DFT results

Formula  Symmetry  Case  Functional  Lowest optical phonon at the zone centre (negative if imaginary) [cm⁻¹]
LaGaO₃ (lanthanum gallium oxide)  Pm3̄m  -  DFT (PBEsol)  67.28
wurtzite indium mononitride  P6₃mc  -  GFN1-xTB (tight binding)  67.90
Sc₅AlN₆  P31m  -  DFT (PBEsol)  204.6
LiNbO₃ (lithium metaniobate)  P2₁/c  -  PET-MAD-S 1.6 (machine-learned potential)  65.15
YTaO₄ (yttrium orthotantalate)  C2/m  -  MACE-MPA-0 (machine-learned potential)  33.21
2H-tungsten(IV) selenide  -  +1% isotropic strain within the (0001) plane  GFN1-xTB (tight binding)  21.35
NbTe₂ (niobium(IV) telluride)  R3m  with the lattice vectors of MoTe₂  r2SCAN+rVV10  101.1
Ge₂PBr  -  2D sheet, biaxial in-plane strain ε = -2%  DFT-LDA  41.91
Fe₇Co₅Ni₂  Cmmm  -  MEAM (force field)  23.38
Mn2Fe2N  Pmma  -  MACE-MPA-0 (machine-learned potential)  58.44
alpha-tin(II) oxide  -  +2% isotropic strain within the (001) plane  r2SCAN+rVV10  111.5
InS (indium(II) sulfide)  -  2D sheet  DFT (PBEsol)  44.34